tetragonal RbNaO (P4/nmm, no. 129) | DFT (r2SCAN) | BTE-calculated LTC along the a axis at 300 K using r2SCAN 2.39 W/m-K | b-axis κ_l at T = 300 K obtained by solving the BTE with the r²SCAN functional 2.39 W/m-K | lattice thermal conductivity along [001] at 300 K obtained by solving the BTE with r2SCAN force constants 1.12 W/m-K | mean free path above which phonons carry half of the heat at 300 K (Boltzmann transport, r²SCAN) 2.4 nm | average LTC at 300 K excluding isotope scattering, from r2SCAN Boltzmann transport calculations 1.97 W/m-K | 4-phonon to total scattering rate ratio τ_4ph⁻¹/τ_tot⁻¹ for heat-carrying modes at 300 K (r2SCAN) 23 %
hexagonal RaAl2O4 (P6322, no. 182) | DFT (r2SCAN) | BTE-calculated LTC along the a axis at 300 K using r2SCAN 1.78 W/m-K | b-axis κ_l at T = 300 K obtained by solving the BTE with the r²SCAN functional 1.78 W/m-K | lattice thermal conductivity along [001] at 300 K obtained by solving the BTE with r2SCAN force constants 3.80 W/m-K | mean free path above which phonons carry half of the heat at 300 K (Boltzmann transport, r²SCAN) 1.8 nm | average LTC at 300 K excluding isotope scattering, from r2SCAN Boltzmann transport calculations 2.46 W/m-K | four-phonon (4ph) share of scattering among the phonons responsible for heat transport at 300 K from the Peierls–Boltzmann equation in r2SCAN 20.8 %
monoclinic Cs2Cd2S3 (C2/m, no. 12) | DFT (r2SCAN) | BTE-calculated LTC along the a axis at 300 K using r2SCAN 0.52 W/m-K | b-axis κ_l at T = 300 K obtained by solving the BTE with the r²SCAN functional 0.77 W/m-K | lattice thermal conductivity along [001] at 300 K obtained by solving the BTE with r2SCAN force constants 0.43 W/m-K | mean free path above which phonons carry half of the heat at 300 K (Boltzmann transport, r²SCAN) 2.8 nm | average LTC at 300 K excluding isotope scattering, from r2SCAN Boltzmann transport calculations 0.56 W/m-K | four-phonon (4ph) share of scattering among the phonons responsible for heat transport at 300 K from the Peierls–Boltzmann equation in r2SCAN 23.3 %
tetragonal Ag2BeSnS4 (I-42m, no. 121) | DFT (r2SCAN) | BTE-calculated LTC along the a axis at 300 K using r2SCAN 1.30 W/m-K | b-axis κ_l at T = 300 K obtained by solving the BTE with the r²SCAN functional 1.30 W/m-K | lattice thermal conductivity along [001] at 300 K obtained by solving the BTE with r2SCAN force constants 0.76 W/m-K | mean free path above which phonons carry half of the heat at 300 K (Boltzmann transport, r²SCAN) 6.9 nm | average LTC at 300 K excluding isotope scattering, from r2SCAN Boltzmann transport calculations 1.13 W/m-K | four-phonon (4ph) share of scattering among the phonons responsible for heat transport at 300 K from the Peierls–Boltzmann equation in r2SCAN 27.0 %
orthorhombic LaScO3 | DFT (r2SCAN) | BTE-calculated LTC along the a axis at 300 K using r2SCAN 4.69 W/m-K | b-axis κ_l at T = 300 K obtained by solving the BTE with the r²SCAN functional 5.22 W/m-K | lattice thermal conductivity along [001] at 300 K obtained by solving the BTE with r2SCAN force constants 5.55 W/m-K | mean free path above which phonons carry half of the heat at 300 K (Boltzmann transport, r²SCAN) 69.9 nm | average LTC at 300 K excluding isotope scattering, from r2SCAN Boltzmann transport calculations 5.16 W/m-K | four-phonon (4ph) share of scattering among the phonons responsible for heat transport at 300 K from the Peierls–Boltzmann equation in r2SCAN 7.3 %
Al4SiO8 (C2/m) | r2SCAN+rVV10 | BTE-calculated LTC along the a axis at 300 K using r2SCAN 17.83 W/m-K | b-axis κ_l at T = 300 K obtained by solving the BTE with the r²SCAN functional 42.87 W/m-K | lattice thermal conductivity along [001] at 300 K obtained by solving the BTE with r2SCAN force constants 23.78 W/m-K | mean free path above which phonons carry half of the heat at 300 K (Boltzmann transport, r²SCAN) 50.4 nm | average LTC at 300 K excluding isotope scattering, from r2SCAN Boltzmann transport calculations 28.96 W/m-K | four-phonon (4ph) share of scattering among the phonons responsible for heat transport at 300 K from the Peierls–Boltzmann equation in r2SCAN 3.4 %
Ho2MgTiO6 (P21/c) | DFT (r2SCAN) | BTE-calculated LTC along the a axis at 300 K using r2SCAN 5.23 W/m-K | b-axis κ_l at T = 300 K obtained by solving the BTE with the r²SCAN functional 4.96 W/m-K | lattice thermal conductivity along [001] at 300 K obtained by solving the BTE with r2SCAN force constants 5.00 W/m-K | mean free path above which phonons carry half of the heat at 300 K (Boltzmann transport, r²SCAN) 61.5 nm | average LTC at 300 K excluding isotope scattering, from r2SCAN Boltzmann transport calculations 5.02 W/m-K | four-phonon (4ph) share of scattering among the phonons responsible for heat transport at 300 K from the Peierls–Boltzmann equation in r2SCAN 9.2 %
trigonal Li3DyP2 (P-3m1, no. 164) | DFT (r2SCAN) | BTE-calculated LTC along the a axis at 300 K using r2SCAN 4.59 W/m-K | b-axis κ_l at T = 300 K obtained by solving the BTE with the r²SCAN functional 4.59 W/m-K | lattice thermal conductivity along [001] at 300 K obtained by solving the BTE with r2SCAN force constants 3.58 W/m-K | mean free path above which phonons carry half of the heat at 300 K (Boltzmann transport, r²SCAN) 37.5 nm | average LTC at 300 K excluding isotope scattering, from r2SCAN Boltzmann transport calculations 4.31 W/m-K | four-phonon (4ph) share of scattering among the phonons responsible for heat transport at 300 K from the Peierls–Boltzmann equation in r2SCAN 8.4 %
rhombohedral BiAlO3 | r2SCAN+rVV10 | BTE-calculated LTC along the a axis at 300 K using r2SCAN 4.91 W/m-K | b-axis κ_l at T = 300 K obtained by solving the BTE with the r²SCAN functional 4.91 W/m-K | lattice thermal conductivity along [001] at 300 K obtained by solving the BTE with r2SCAN force constants 5.30 W/m-K | mean free path above which phonons carry half of the heat at 300 K (Boltzmann transport, r²SCAN) 42.7 nm | average LTC at 300 K excluding isotope scattering, from r2SCAN Boltzmann transport calculations 5.04 W/m-K | four-phonon (4ph) share of scattering among the phonons responsible for heat transport at 300 K from the Peierls–Boltzmann equation in r2SCAN 12.8 %
Sc3MoO6 (R-3) | DFT (r2SCAN) (remark: without scattering by spins) | BTE-calculated LTC along the a axis at 300 K using r2SCAN 11.13 W/m-K | b-axis κ_l at T = 300 K obtained by solving the BTE with the r²SCAN functional 11.13 W/m-K | lattice thermal conductivity along [001] at 300 K obtained by solving the BTE with r2SCAN force constants 11.40 W/m-K | average LTC at 300 K excluding isotope scattering, from r2SCAN Boltzmann transport calculations 11.36 W/m-K | phonon thermal conductivity κ_ph in the direction where it is highest, from the Boltzmann equation with r2SCAN at 300 K 11.40 W/m-K
Lu2Sn2O7 (Fd-3m) | DFT (r2SCAN) | BTE-calculated LTC along the a axis at 300 K using r2SCAN 2.38 W/m-K | b-axis κ_l at T = 300 K obtained by solving the BTE with the r²SCAN functional 2.38 W/m-K | lattice thermal conductivity along [001] at 300 K obtained by solving the BTE with r2SCAN force constants 2.38 W/m-K | mean free path above which phonons carry half of the heat at 300 K (Boltzmann transport, r²SCAN) 28.1 nm | average LTC at 300 K excluding isotope scattering, from r2SCAN Boltzmann transport calculations 2.39 W/m-K | four-phonon (4ph) share of scattering among the phonons responsible for heat transport at 300 K from the Peierls–Boltzmann equation in r2SCAN 18.7 %
orthorhombic Y3TaO7 (C2221, no. 20) | DFT (r2SCAN) | BTE-calculated LTC along the a axis at 300 K using r2SCAN 2.15 W/m-K | b-axis κ_l at T = 300 K obtained by solving the BTE with the r²SCAN functional 2.12 W/m-K | lattice thermal conductivity along [001] at 300 K obtained by solving the BTE with r2SCAN force constants 3.16 W/m-K | mean free path above which phonons carry half of the heat at 300 K (Boltzmann transport, r²SCAN) 17.5 nm | average LTC at 300 K excluding isotope scattering, from r2SCAN Boltzmann transport calculations 2.48 W/m-K | four-phonon (4ph) share of scattering among the phonons responsible for heat transport at 300 K from the Peierls–Boltzmann equation in r2SCAN 22.8 %